First-principles data

compound  space group  case  method  remark  equilibrium activation energy Q for diffusion via Rh vacancies in the Rh-rich limit, measured from its lowest-energy site [eV]  equilibrium activation energy for diffusion by the Rh vacancy mechanism, relative to its most stable site (Si-rich limit) [eV]
RhSi  Pnma  dissolved Ta, rich limits set by the pure elements or spontaneous vacancies, ignoring other compounds  r2SCAN meta-GGA  this method missed its lab check; may not be converged with the cell's size; this route is in doubt  7.08  3.84